Simulation summary

We ran DFT-r2SCAN on the (110) face of RhCrTi2 [P4/mmm, tetragonal] and found that its work function is 4.3 eV.
When the (111) face of FeScC2 [P4/nmm, tetragonal] (non-spin-polarized) is calculated with DFT-r2SCAN, the work function is 4.1 eV.
When the (10-12) face of Ti2Zr [P6/mmm, hexagonal] is calculated with r²SCAN+rVV10, the work function is 3.7 eV.
We ran DFT-r2SCAN on the (130) face of Ti4N [Cmmm, orthorhombic] and found that its work function is 3.8 eV.
When the (10-12) face of CuLaSi [P63/mmc, hexagonal] is calculated with DFT-r2SCAN, the work function is 3.4 eV.
We ran DFT-r2SCAN on the (110) surface of Ru2TiSi [Fm-3m] and found that its work function is 4.4 eV.
When the (122) surface of FeCo2B [Pnma] is calculated with DFT-r2SCAN, the work function is 4.7 eV.
We ran DFT-r2SCAN on the (010) face of Sc3Se2S [Immm, orthorhombic] and found that its work function is 2.9 eV.
When the (10-10) face of hexagonal SnPt is calculated with DFT-r2SCAN, the work function is 4.5 eV.
We ran DFT-r2SCAN on the (010) face of Y5Si4 [Cmce, orthorhombic] and found that its work function is 2.9 eV.
When the (100) surface of Mn11Si8 [Pnma] is calculated with DFT-r2SCAN, the work function is 4.8 eV.
We ran DFT-r2SCAN on the (10-10) face of Ru3W [P63/mmc, hexagonal] and found that its work function is 4.8 eV.
When the (20-21) face of Zn3Ag2Y [P6/mmm, hexagonal] is calculated with DFT-r2SCAN, the work function is 3.8 eV.
We ran r²SCAN+rVV10 on the (112) face of In3BiTe2 [I4/mmm, tetragonal] and found that its work function is 4.4 eV.
When the (10-1) surface of Ba2AlGe2 [C2/m] is calculated with DFT-r2SCAN, the work function is 2.0 eV.
When the (51-1) face of Y3GeN2 [C2/m, monoclinic] is calculated with DFT-r2SCAN, the work function is 2.8 eV.